{"compound": "Ni4GeSi3", "space_group": "R3", "method": "LDA", "volume [Å³/atom]": 11.3}
{"compound": "MgSr2TeO6", "space_group": "P4/mmm", "system": "P4/mmm order with 67% unlike pairs", "method": "PET-OMAD-S (machine-learned potential)", "volume [Å³/atom]": 13.0}
{"compound": "Zn2SnO4", "space_group": "I-42d", "method": "PBEsol", "volume [Å³/atom]": 12.5}
{"compound": "Fe5CoPtNi", "space_group": "#123", "system": "+0.8% strain applied along the [010] axis", "method": "PBEsol", "volume [Å³/atom]": 11.7}
{"compound": "MnFe4B2P", "space_group": "I4/mcm", "system": "-1.5% biaxial strain in the (100) plane", "method": "PBEsol", "volume [Å³/atom]": 9.1}
{"compound": "Zn4BiVO8", "space_group": "#12", "method": "PBE+U", "volume [Å³/atom]": 12.2}
{"compound": "Nd3Fe20Ge6", "space_group": "#225", "method": "PBE", "volume [Å³/atom]": 14.7}
{"compound": "SnSi5", "space_group": "#44", "method": "vdW-DF-cx", "volume [Å³/atom]": 22.7}